| formula | space group | case | theory | remark | result |
|---|---|---|---|---|---|
| orthorhombic BaCu2Ga5 | Immm, No. 71 | (010) face, 10.6 Å thick | PBEsol | - | calculated band-gap energy 0.00 eV |
| monoclinic BeHg5Te6 | Cm, No. 8 | - | r2SCAN | - | calculated ε(lowest unoccupied) − ε(highest occupied) 0.066 eV |
| tetragonal KAgSe | P4/nmm, No. 129 | (100) face, 8.9 Å thick | r2SCAN | - | calculated band-gap energy 1.03 eV |
| ReB2-type ruthenium diboride | - | (10-10) face, 7.5 Å thick | WC | doubtful: it includes the strain energy of another functional's geometry | specific surface energy 2.68 J m-2 |
| monoclinic platinum sesquisulfide (Pt2S3) | C2/m, No. 12 | P_S (site 3 of 3), sublattice concentration 1/18 | rVV10 | doubtful | substitution energy E_sub 0.19 eV |
| tetragonal ordered Zr0.75Ti0.25O2 | I-42m, No. 121 | - | LDA | - | calculated width of the largest electronic gap close to EF 3.353 eV; calculated ε(lowest unoccupied) − ε(highest occupied) 3.353 eV |
| monoclinic ordered Bi2S2.5Se0.5 | C2/m, No. 12 | - | MS1 | doubtful | hole conductivity effective mass (directional harmonic mean) 0.991 m₀ |
| ordered Sb2Se1.5Te1.5 | - | 2D sheet | HSE06 | doubtful | valence band maximum below the vacuum level 5.49 eV |
| cubic terbium dodecaboride (TbB12) | Fm-3m, No. 225 | - | r2SCAN-L | doubtful: differences from other cells or methods may come from unequal k-meshes, smearings or other settings | spin polarisation in the vicinity of the Fermi level -76.59 % |
| RuSe2 | C2/m | sheet, 3 layers | rMS-RPBEl | - | valence band maximum below the vacuum level 4.84 eV |
| manganese disilicide (MnSi2) | - | (001) slab, t ≈ 15 Å, outermost Si atoms replaced with Au | PBEsol+DMFT | - | largest paramagnetic-state d-shell local moment at long times 1.510 Bohr magnetons; maximum instantaneous local moment of a d shell 2.374 Bohr magnetons; quasi-particle mass in units of the bare band mass 2.614 |
| cubic ordered NbW0.5Mo0.5 | Fm-3m, No. 225 | (110) face, 4.5 Å thick | BEEF-vdW | - | work function φ 4.60 eV |